Calculated properties

At the DFT (r2SCAN) level, strontium difluoride (#225) (fluorite-type structure, in shear on (111) along [11-2], other stresses relaxed) shows a normal strain εn across the shear plane at γ = 21% of 0.9 %.
At the RPBE//rev-vdW-DF2 level, N2O* → N2* + O* on Mo(110) precovered with 8.9 Cl/nm² (1.12 nm² cell) (remark: the barrier may be far too high, as the path may not begin at the reactant's lowest pose; the layer rearranges into a higher form than its reference, and a lower one may exist) shows a saddle-point energy with respect to the gaseous reactant of 0.92 eV.